DFT (r2SCAN) predicts that iridium on the silicon site at the undissociated screw dislocation in Si in Fd-3m, no. 227 (Burgers vector 1/2⟨110⟩, line along ⟨110⟩, core structure: glide set, reconstructed with a double period, one defect per 15.4 Å of line) (remark: this method missed its lab check) has a binding energy to the dislocation (positive = attractive) at a Fermi level 0.21 eV above the VBM of 0.47 eV and a binding energy to the dislocation (positive = attractive) at a Fermi level 0.57 eV above the VBM of 1.06 eV.
dielectric-dependent r2SCAN hybrid on r2SCAN geometries gives interstitial C at the C core of the 90° Shockley partial in SiC in F-43m, no. 216 (Burgers vector 1/6⟨112⟩, line along ⟨110⟩, glide plane (111), core structure: glide set, with the double-period reconstruction, one defect per 12.3 Å of line) (remark: the same calculation in r2SCAN missed its lab check in Si) a segregation energy from the bulk (charge state +1) to the dislocation core (charge state 0), Fermi level at mid-gap, sign chosen so that positive means attraction of 5.18 eV.